Compound & System & Functional & Remark & Result \\
\hline
oxygen vacancy near the a-Al2O3/a-SiO2 interface & d = 5.4 Å from interface 2 into a-Al2O3, local coordination 2 × Al & hybrid DFT (HSE06) & one site in one model; a metastable level; the glass itself may hold the carrier; a nearby site is lower; a lower state of another sort isn't counted; includes a wider rearrangement of the stack; not converged with the cell's size; a lower structure may be missing; this method missed its lab check & transition level above valence band of amorphous Al2O3 (+2/+1) 5.00 eV; transition level below conduction band of amorphous Al2O3 (+2/+1) 0.44 eV; transition level above valence band of amorphous SiO2 (+2/+1) 5.49 eV; transition level below conduction band of amorphous SiO2 (+2/+1) 1.98 eV \\
an O vacancy near the interface of Al2O3 on GaN(0001) & 3.8 Å into the amorphous Al2O3 from interface 2, the N face, (000-1), of GaN against Al2O3, at a site bonded to 4 Al & hybrid DFT (HSE06) & one site in one model; one charge is only metastable; the glass itself may hold the carrier; not converged with the cell's size; a lower structure may be missing; this method missed its lab check & transition level above valence band of amorphous Al2O3 (+2/0) 4.41 eV; transition level below conduction band of amorphous Al2O3 (+2/0) 1.02 eV \\